DFT results

At the r2SCAN level, LuSn2 (space group Cmcm) shows a density of 9.14 g/cm3, a decomposition energy (negative if stable) of -24 meV/atom, a crystal binding energy relative to isolated atoms of 4.12 eV atom⁻¹ and a total density of states (TDOS) at EF of 0.37 per eV per atom.
At the r2SCAN level, LiSrFe4Si4 (space group P4/mmm) shows a density of 4.61 g/cm3, a crystal binding energy relative to isolated atoms of 4.22 eV atom⁻¹ and a total density of states (TDOS) at EF of 0.325 per eV per atom.
At the r2SCAN+rVV10 level, CsPdBr3 (space group Immm) shows a density of 4.41 g/cm3, a decomposition energy (negative if stable) of 109 meV/atom and a crystal binding energy relative to isolated atoms of 2.94 eV atom⁻¹.
According to r2SCAN, Sn2SbTe2 (space group I4/m) has a density of 6.45 g/cm3, a decomposition energy (negative if stable) of 56 meV/atom, a crystal binding energy relative to isolated atoms of 2.88 eV atom⁻¹ and a total density of states (TDOS) at EF of 0.08 per eV per atom.
At the r2SCAN level, HfCo₃ (space group Pm3̄m) shows a density of 11.61 g/cm3, a decomposition energy (negative if stable) of 156 meV/atom, a crystal binding energy relative to isolated atoms of 5.22 eV atom⁻¹ and a total density of states (TDOS) at EF of 1.04 per eV per atom.
According to r2SCAN, Mg₂CdMoO₆ (space group R3) has a density of 5.27 g/cm3, a decomposition energy (negative if stable) of 61 meV/atom and a crystal binding energy relative to isolated atoms of 5.00 eV atom⁻¹.
According to r2SCAN, LiTi₂N₃ (space group Immm) (spin-unpolarized) has a density of 3.32 g/cm3 and a crystal binding energy relative to isolated atoms of 5.75 eV atom⁻¹.
At the r2SCAN+D4 level, hydrogen chloride (HCl) (space group Cmc2₁) shows a density of 1.61 g/cm3 and a decomposition energy (negative if stable) of -202 meV/atom. In the lab, it shows a density of 1.507 g/cm³ (rhombic, 81 K).
At the r2SCAN+rVV10 level, CsBaSb (space group P6₃/mmc) shows a density of 5.25 g/cm3 and a crystal binding energy relative to isolated atoms of 2.95 eV atom⁻¹.
According to PBE, Na₂Au (space group I4/mmm) has a density of 5.50 g/cm3, a decomposition energy (negative if stable) of 58 meV/atom, a crystal binding energy relative to isolated atoms of 1.96 eV atom⁻¹ and a total density of states (TDOS) at EF of 0.30 per eV per atom.
At the PBE level, LiBa₂CuAs₂ (space group P6̄m2) shows a density of 5.21 g/cm3, a decomposition energy (negative if stable) of 22 meV/atom and a crystal binding energy relative to isolated atoms of 3.34 eV atom⁻¹.
According to r2SCAN, WAl2 (space group I4/mmm) has a density of 8.68 g/cm3, a decomposition energy (negative if stable) of 230 meV/atom, a crystal binding energy relative to isolated atoms of 5.01 eV atom⁻¹ and a total density of states (TDOS) at EF of 0.78 per eV per atom.
According to r2SCAN, NdNi₄B (space group P6/mmm) has a density of 8.57 g/cm3, a decomposition energy (negative if stable) of -16 meV/atom and a total density of states (TDOS) at EF of 0.38 per eV per atom.
At the PBEsol level, LaOsH₈ (space group I4̄m2) shows a density of 7.54 g/cm3 and a total density of states (TDOS) at EF of 0.09 per eV per atom.
At the r2SCAN level, CaIn₆P₆ (space group R3̄m) (spin-unpolarized) shows a density of 4.58 g/cm3 and a crystal binding energy relative to isolated atoms of 3.32 eV atom⁻¹.
At the r2SCAN level, mercury(I) fluoride (HgF) (space group I4/mmm) shows a density of 9.87 g/cm3, a decomposition energy (negative if stable) of -102 meV/atom and a crystal binding energy relative to isolated atoms of 2.03 eV atom⁻¹. When it is measured, the density is 8.73 g/cm³ (288 K).
According to r2SCAN, Na4Cd3ZnF12 (space group R3) has a density of 4.39 g/cm3, a decomposition energy (negative if stable) of 25 meV/atom and a crystal binding energy relative to isolated atoms of 3.65 eV atom⁻¹.
According to r2SCAN+rVV10, KHf₂(AsO₄)₃ (space group R3̄c) has a density of 4.68 g/cm3, a decomposition energy (negative if stable) of -33 meV/atom and a crystal binding energy relative to isolated atoms of 5.54 eV atom⁻¹.
At the r2SCAN+rVV10 level, Pb₂CdSn₂Te₅ (space group R3̄m) shows a density of 7.32 g/cm3, a decomposition energy (negative if stable) of 30 meV/atom and a crystal binding energy relative to isolated atoms of 3.08 eV atom⁻¹.
According to r2SCAN, Li2MgGeO4 (space group Pmn21) has a density of 3.38 g/cm3, a decomposition energy (negative if stable) of -14 meV/atom and a crystal binding energy relative to isolated atoms of 4.87 eV atom⁻¹.
According to r2SCAN, Th₂Au₂Zn (space group P4/mbm) has a density of 12.44 g/cm3, a crystal binding energy relative to isolated atoms of 4.59 eV atom⁻¹ and a total density of states (TDOS) at EF of 0.688 per eV per atom.
At the r2SCAN+rVV10 level, wurtzite cadmium selenide shows a density of 5.59 g/cm3, a decomposition energy (negative if stable) of -377 meV/atom and a crystal binding energy relative to isolated atoms of 2.74 eV atom⁻¹. In experiments on CdSe (P63mc), the density is 5.66 g/cm³ and the cohesive energy is 484 kJ/mol, or 2.51 eV per atom (heats of formation).
According to r2SCAN, CsPdCl₃ (space group Ibam) has a density of 3.61 g/cm3, a decomposition energy (negative if stable) of 13 meV/atom and a crystal binding energy relative to isolated atoms of 3.09 eV atom⁻¹.
According to r2SCAN, calcium metatantalate (CaTa₂O₆) (space group P3̄1m) has a density of 6.91 g/cm3 and a crystal binding energy relative to isolated atoms of 7.14 eV atom⁻¹.
According to r2SCAN, barium selenite (BaSeO₃) (space group R3m) has a density of 5.23 g/cm3, a decomposition energy (negative if stable) of 84 meV/atom and a crystal binding energy relative to isolated atoms of 4.60 eV atom⁻¹.
At the r2SCAN level, MnOs (space group Pm3̄m) shows a density of 15.13 g/cm3, a crystal binding energy relative to isolated atoms of 5.73 eV atom⁻¹ and a total density of states (TDOS) at EF of 0.43 per eV per atom.
At the r2SCAN level, KAgZnS₂ (space group P3m1) shows a density of 4.04 g/cm3 and a crystal binding energy relative to isolated atoms of 3.01 eV atom⁻¹.
According to r2SCAN, Lu₂B₂N (space group R3̄m) (spin-unpolarized) has a density of 10.71 g/cm3, a crystal binding energy relative to isolated atoms of 6.40 eV atom⁻¹ and a total density of states (TDOS) at EF of 0.211 per eV per atom.
At the r2SCAN+rVV10 level, Tl2GeI4 (space group P-62m) shows a density of 6.27 g/cm3, a decomposition energy (negative if stable) of 16 meV/atom and a crystal binding energy relative to isolated atoms of 2.62 eV atom⁻¹.
According to r2SCAN+rVV10, NaCaBiSe₃ (space group Cm) has a density of 5.37 g/cm3, a decomposition energy (negative if stable) of 22 meV/atom and a crystal binding energy relative to isolated atoms of 3.66 eV atom⁻¹.
At the r2SCAN level, TiPN₃ (space group Cc) shows a density of 3.06 g/cm3 and a crystal binding energy relative to isolated atoms of 5.45 eV atom⁻¹.
At the r2SCAN level, Sr₂ZnP₂ (space group Pmmn) shows a density of 3.98 g/cm3, a decomposition energy (negative if stable) of -57 meV/atom and a crystal binding energy relative to isolated atoms of 3.48 eV atom⁻¹.